Computed values

Q: What does ωB97M-V/SMD//B3LYP-D4 give for Ga-P bond breaking by H₃PO₄(aq) in GaP modeled as a GaCl₂(H₂O)-PH₂ cluster (extra explicit waters: 3, etchant: 1 M, path: new group binds to the metal first) (remark: this method missed its lab check; the metal has fewer neighbors than in many solids, so may react far more easily than its film; the metal may hold too few waters; ωB97M-V's barriers on metals are below measured ones)?
A: The gas-phase electronic term ΔE‡_gas of the Gibbs energy of activation at 25 °C is 101.9 kJ mol⁻¹, the implicit solvation contribution to the free energy barrier at 25 °C is -46.2 kJ mol⁻¹, the contribution of the zero-point energy change to the free energy of activation at 25 °C is -7.2 kJ mol⁻¹, the thermal enthalpy part of the Gibbs energy barrier at 25 °C is -1.9 kJ mol⁻¹ and the entropic contribution (−TΔS‡) to the Gibbs free energy of activation at 25 °C is 3.2 kJ mol⁻¹.

Task: estimate the scalar-relativistic MP2 result for the argon–tellurium neutral-atom pair in isolation (lowest state identified, atoms colliding head-on, vs. initial relative kinetic energy) (remark: not checked against measurements).
Answer: distance of closest approach at 1 eV 2.575 Å, distance of closest approach at 3 eV 2.078 Å, distance of closest approach at 10 eV 1.735 Å, distance of closest approach at 30 eV 1.454 Å, distance of closest approach at 100 eV 1.142 Å and distance of closest approach at 300 eV 0.853 Å

Q: What does transition-state theory on optB88-vdW//r²SCAN+rVV10 give for the reaction Ru(chd)(CO)3 → Ru(chd)(CO)2* + CO (Ru(chd)(CO)3 = tricarbonyl(1,3-cyclohexadiene)ruthenium) at a full inhibitor layer of bis(dimethylamino)dimethylsilane (bound by SiMe2(NMe2)2 + H* → SiC4H12N* + C2H7N; 0.7 per nm²) on methylated amorphous SiO2 (a model of SiOCH), with 2.8 Si-CH3 and 1.4 OH per nm² (1.45 nm² cell, gas at 10 Pa) (remark: not checked against measurements; a spectator ligand has slipped on or left its metal; from a constrained structure, not a true saddle; one patch of a glass that a learned potential made; the constraint may raise the top; the slab may have a lower form; the true top may be higher; with estimated vibrations)?
A: The log10 of the net rate per site in s⁻¹ at 150 °C, ignoring competing reactions is -19.1, the log10 of the net rate per site in s⁻¹ at 250 °C, ignoring competing reactions is -15.7 and the log10 of the net rate per site in s⁻¹ at 350 °C, ignoring competing reactions is -13.4.

Task: estimate the PBE0-D3(BJ) result for the gas-phase reaction Ni(CH2CHCH2)Cp → Ni + cyclo[CH(CH2CHCH2)CHCHCHCH].
Answer: abs(ν_imag) at the TS 415 cm-1, shortest Ni-C distance in the transition state (breaking bond) 2.081 Å, longest Ni-C distance in the transition state (breaking bond) 2.176 Å and C–C distance of the newly forming bond in the transition structure 1.877 Å

Task: estimate the r²SCAN on an unrelaxed geometry taken from a crystal result for gaseous Fe2(C4H14NSi2)4 (C4H14NSi2 has SMILES C[SiH](C)[N-][SiH](C)C) (from the crystal with space group P-1, 1 formula unit per primitive cell) (remark: the crystal's bond lengths may be wrong, to judge by measurements).
Answer: energy of the S = 4 state relative to the broken-symmetry S = 0 state 39.0 kJ/mol, energy of the S = 3 state relative to the broken-symmetry S = 0 state 108 kJ/mol, energy of the S = 2 state relative to the broken-symmetry S = 0 state 148 kJ/mol, energy of the S = 1 state relative to the broken-symmetry S = 0 state 249 kJ/mol, energy of the S = 5 state relative to the broken-symmetry S = 0 state 411 kJ/mol and energy of the S = 0 state relative to the broken-symmetry S = 0 state 474 kJ/mol

Task: estimate the HSE06 (relaxed in HSE06) result for O-site vacancy in amorphous quaternary In–Ga–Zn–O, In:Ga:Zn = 4:2:3 (Δμ = 0 relative to ½O₂, E_F = CBM, sample 5 with 168 atoms) (remark: a learned potential made the glass; not checked against measurements).
Answer: E_form,min + E_mig (long-range), charge +2 3.55 eV

Task: estimate the r²SCAN result for the Σ3 (112) symmetric tilt grain boundary about the [1-10] axis in CsCl-type RuAl, with W substituting for Ru (solute concentration per unit boundary area: 1.15 nm⁻²) (remark: not checked against measurements).
Answer: minimum E_seg with respect to an equivalent bulk RuAl site (negative if bound) -0.70 eV

Task: estimate the HSE result for a Si atom (bonded to 4 Si at 2.33 to 2.48 Å; 2.6 Å from the defect's centre; 3.6 Å into the Si from the interface) at interstitial H (charge -1; 2.5 Å into the Si from the interface) in a stack of model 2 of the SiO₂/Si(001) interface (remark: one small model of the interface).
Answer: q_Si (IAO, ground state) -0.15 e

Task: estimate the r²SCAN result for the Arᵢ defect in cubic In₂O₃ (most stable configuration on the diffusion path) (remark: not checked against measurements).
Answer: V_rel (q = 0) 21.4 Å^3

Task: estimate the optB88-vdW//rev-vdW-DF2 result for loss of one I atom from adsorbed AlClI₂ to the surface, forming AlClI* and I*, on Al-terminated Al₃Ti(110) (remark: this method puts whole depositions too far uphill).
Answer: reaction energy for separately adsorbed reactants and products 0.02 eV

Task: estimate the rev-vdW-DF2 result for a vacancy of Se beside a vacancy of Se across the layer in free-standing monolayer GeSe (puckered) (remark: an unsure charge correction; its spin or shape changed in this method; such values missed their lab check).
Answer: (+2/+1) level relative to the valence band maximum -0.70 eV, (+2/+1) level's depth below the conduction band minimum 1.88 eV and (+2/+1) charge transition level relative to the vacuum level -5.41 eV

Q: What does RPBE//rev-vdW-DF2 give for the reaction WO2Br2* → WOBr2* + O* on W(110) (remark: this method puts whole depositions too far uphill; a bond is so stretched that an adsorbate may be little more than its pieces)?
A: The reaction energy for separately adsorbed reactants and products is -0.02 eV.